Simulation summary

Crystal, Symmetry, System, Functional, CBM depth below vacuum [eV]
(10-1)-oriented CaAlSiN3 surface, P2_1, "N-terminated, with Si beneath, from the bulk band edges", r²SCAN, 0.36
(110)-oriented CuAlSeS surface, Cc, "Cu-terminated, with Se beneath, from the bulk band edges", r²SCAN, 3.37